DFT results

Zr2CaPbO6 (space group P4/mmm)
functional: MACE-MPA-0 (machine-learned potential)
lowest ω_opt(Γ) (< 0 if imaginary): -152.8 cm^-1

ordered Cs0.5K0.5GeCl3 (space group P4/mmm)
functional: PBE
calculated direct gap Eg,dir: 0.570 eV

TiGeSiO6 (space group P2)
functional: LDA
remark: doubtful: it includes the strain energy of another functional's geometry
E_f: -2.65 eV atom⁻¹

Sr2NiTeO6 (space group I4/m)
functional: PBE+U
max. atomic spin moment ms: 1.800 Bohr magnetons